DFT results

β-silicon nitride, La_{Si} by r2SCAN with HSE06 band edges (remark: this method missed its lab check on levels) → zero-phonon line for electron capture in charge state 0 3.78 eV, E_rel (e⁻ capture at q = 0) 0.92 eV, ⟨ħω⟩ (e⁻ capture, initial q = 0) 96 meV, lower-bound Huang-Rhys factor for capture of an electron by the defect with charge 0 9.6, classical energy barrier to non-radiative electron capture by the defect in charge state 0 2.21 eV, emission linewidth at 300 K for electron capture by the 0 charge state 0.72 eV
anatase titanium dioxide, vanadium substitutional on Ti by DD-RSH-CAM (remark: this method missed its lab check on levels) → zero-phonon line for electron capture in charge state +1 2.72 eV, E_rel (e⁻ capture at q = +1) 1.07 eV, ⟨ħω⟩ (e⁻ capture, initial q = +1) 92 meV, lower-bound Huang-Rhys factor for capture of an electron by the defect with charge +1 11.6, classical energy barrier to non-radiative electron capture by the defect in charge state +1 0.64 eV, photoluminescence peak energy for radiative recombination of a conduction-band electron with the defect in charge state +1 1.65 eV